First-principles data

| crystal | symmetry | functional | CIELAB lightness | CIELAB a* | b* coordinate in CIELAB colour space | metric chroma C*_ab |
|---|---|---|---|---|---|---|
| Cu5Pd4As | C2/m | r2SCAN | 82 | 1 | 6 | 6 |